{"compound": "SrRhAuGa2", "space_group": "P4/nmm", "method": "r²SCAN", "volume [Å³ per atom]": 20.1}
{"compound": "Hf1 Si8 Ti1 Zr2", "space_group": "No. 38", "system": "neutral vacant Zr site, 36-atom cell, from the pure elements", "method": "GGA-PBEsol", "formation energy [eV]": 3.67}
{"compound": "Al1 As6 Ga2 In3", "space_group": "No. 1", "system": "substitutional P on the As site (site 1 of 3), 1 in 18", "method": "RS-DDH", "calculated widest gap near the Fermi level [eV]": 0.781, "calculated gap between filled and empty levels [eV]": 0.781}
{"compound": "C1 Hf1 Te1 Zr1", "space_group": "No. 186", "method": "r²SCAN", "lattice constant a [Å]": 3.540, "lattice constant c [Å]": 13.19}
{"compound": "LaZrSi", "space_group": "P4/nmm", "method": "r²SCAN", "formation energy [eV per atom]": -0.65}
{"compound": "Al2 As4 B1 Ga1", "space_group": "No. 25", "system": "neutral As antisite on the Al site, 64-atom cell, from the pure elements", "method": "r²SCAN+D4", "remark": "doubtful: it includes the strain energy of another functional's geometry", "formation energy [eV]": 2.86}
{"compound": "La3InGa", "space_group": "Fmmm", "method": "r²SCAN", "volume [Å³ per atom]": 30.4}
{"compound": "indium sesquioxide (In2O3)", "space_group": "No. 148", "system": "(11-20)-oriented surface, 8.3 Å film", "method": "r²SCAN", "surface energy [J/m²]": 1.32}
{"compound": "NiCuSn2", "space_group": "Pmma", "system": "neutral Ni vacancy, 32-atom cell, from the pure elements", "method": "HSE", "remark": "doubtful: it includes the strain energy of another functional's geometry", "formation energy [eV]": 0.54}
{"compound": "Ir3 Rh2", "space_group": "No. 139", "system": "(110)-oriented surface, 7.6 Å film", "method": "HSE12s", "work function [eV]": 5.63}
{"compound": "SrLaAgS2Te", "space_group": "Cmcm", "system": "Bi substituting for Te, 25% Bi", "method": "GGA-PBEsol", "calculated gap between filled and empty levels [eV]": 0.000}
{"compound": "Ru4 V1 Zr5", "space_group": "No. 123", "system": "(101)-oriented surface, 12.7 Å film", "method": "GGA-PBEsol", "density of states within about 0.2 eV of the Fermi level [states/eV per atom]": 0.663, "largest spin moment on one atom [μB]": 0.774}
{"compound": "Al2 In3 P3 Sb2", "space_group": "No. 44", "method": "HSE", "calculated band gap [eV]": 1.18}
{"compound": "WIrCo2", "space_group": "Cmcm", "system": "(110) surface, 9.1 Å film", "method": "r²SCAN", "work function [eV]": 5.01}
{"compound": "Al2 Ca1 Zn2", "system": "slab model of the (100) surface, about 8 Å thick, with Ga for the outermost Al", "method": "SOGGA", "calculated band gap [eV]": 0.00}
{"compound": "Ag2 Cu1 P1 Se4", "space_group": "No. 82", "system": "substitutional Si on the P site, 1 in 5", "method": "HSE", "remark": "doubtful: the k-mesh, or the interpolation on it, may be too coarse", "calculated widest gap near the Fermi level [eV]": 1.265}